First-principles data

At the DFT (LDA) level, a sheet of InS (indium(II) sulfide) shows an ionization potential of 6.56 eV.

At the DFT (LDA) level, SnZrS₂TeSe (#156) (superlattice with a 1 + 1 repeat) shows a volume of 24.1 Å³ per atom.

According to HSEsol, a sheet of MgCl₂ (anhydrous magnesium chloride) (parallel bilayer, Cl-on-Mg stacking) has an electron affinity of 2.01 eV.

At the DFT-PBEsol level, Co2Zn2O2TeSe (P3m1) (2 + 2 superlattice) shows a spin polarisation near the Fermi level of -77.80 % and a largest spin moment on one atom of 2.344 μB.

According to SevenNet-l3i5 (machine-learned potential), PbHgCs₂F₆ (#123) (superlattice with a 2 + 2 repeat) has a volume of 22.0 Å³ per atom.

According to DFT-PBE, AgNi2In (P4/mmm) has a density of states within about 0.4 eV of the Fermi level of 0.532 states/eV per atom, a shear modulus (Hill average) of 51.88 GPa, a Young's modulus (Hill average) of 137.2 GPa, an elastic constant C11 of 188.7 GPa, an elastic constant C12 of 83.57 GPa and an elastic constant C13 of 114.2 GPa.

According to DFT (LDA), a sheet of MoSe₂ (molybdenum(IV) selenide) has an electron affinity of 3.95 eV.

At the SevenNet-0 (machine-learned potential) level, Cd2ZnSe2Te (Imm2) shows an elastic Debye temperature of 169.8 K.

At the DFT-r2SCAN level, Co₂PtIrSi₄ (#6) (superlattice with a 1 + 1 repeat) (remark: doubtful: it includes the strain energy of another functional's geometry) shows an energy of formation of -0.58 eV per atom.

According to r2SCAN+rVV10, a sheet of WS₂ (tungsten(IV) sulfide) (parallel-stacked bilayer, S on top of S) has a binding energy of the two layers of 0.213 J/m².

According to DFT-r2SCAN, BiSnNi₂ (#187) (superlattice with a 1 + 1 repeat) has a density of states within about 0.4 eV of the Fermi level of 0.505 states/eV per atom.

At the DFT-PBE level, LaSrGe₄ (#191) (superlattice with a 1 + 1 repeat) (remark: doubtful: it includes the strain energy of another functional's geometry) shows an energy of formation of -0.52 eV per atom.